Crystal; Symmetry; Functional; Mean atomic volume [Å³ per atom]
MgHgSn2AsP3; P1; r2SCAN; 25.9